DFT results

We ran r²SCAN+rVV10 on Y3Sb2Se (Immm, orthorhombic) and found that its compression modulus is 71 GPa.

When Mn11Ge8 (Pnma, orthorhombic) is calculated with r2SCAN, the compression modulus is 81 GPa.

We ran r2SCAN on La9Ni5O19 (Fmm2, orthorhombic) and found that its compression modulus is 133 GPa.

We ran r2SCAN on BaMn3O6 (C2/m, monoclinic) and found that its compression modulus is 80 GPa.

When Mn5Co6Si (Immm, orthorhombic) is calculated with r2SCAN, the compression modulus is 215 GPa.

When Mn3Fe3Si2 (R3m, rhombohedral) is calculated with r2SCAN, the compression modulus is 138 GPa.

We ran r2SCAN on Zr4AsTe5 (R-3m, rhombohedral) and found that its compression modulus is 28 GPa.

We ran r²SCAN+U on DyMn2O5 (Pbam, orthorhombic) and found that its compression modulus is 179 GPa.

We ran r²SCAN+rVV10 on ZrNbTe4 (C2/m, monoclinic) and found that its compression modulus is 31 GPa.

We ran r2SCAN on Nb2B (I4/mcm, tetragonal) and found that its compression modulus is 228 GPa.

When SnV4O12 (C2/c) is calculated with r2SCAN, the compression modulus is 61 GPa.

We ran r²SCAN+rVV10 on Y2CSe (R-3m) and found that its compression modulus is 106 GPa.

We ran r²SCAN+rVV10 on CaInSb (Cmcm, orthorhombic) and found that its compression modulus is 44 GPa.

When V6PdGe (Pm-3, cubic) is calculated with r2SCAN, the compression modulus is 158 GPa.

We ran r2SCAN on HfPdSi (Pnma, orthorhombic) and found that its compression modulus is 181 GPa.

When SrCaO2 (I41/amd) is calculated with r2SCAN, the compression modulus is 104 GPa.

When AcGe2 (I41/amd, tetragonal) is calculated with r2SCAN, the compression modulus is 66 GPa.

We ran r2SCAN on Na3CaMnN3 (C2/m, monoclinic) and found that its compression modulus is 34 GPa.

We ran r²SCAN+rVV10 on Li2SrI4 (C2/m) and found that its compression modulus is 14 GPa.

When TiNb5C5 (C2/m, monoclinic) is calculated with r2SCAN, the compression modulus is 269 GPa.

We ran r²SCAN+rVV10 on Pb15NbTe24 (P1, triclinic) and found that its compression modulus is 31 GPa.

When Sr23YZr4O32 (Cmmm, orthorhombic) is calculated with r2SCAN, the compression modulus is 89 GPa.

We ran PBEsol on ScC (Pnma) and found that its compression modulus is 162 GPa.

When Ga2Si2O7 (P21/c) is calculated with r²SCAN+rVV10, the compression modulus is 132 GPa.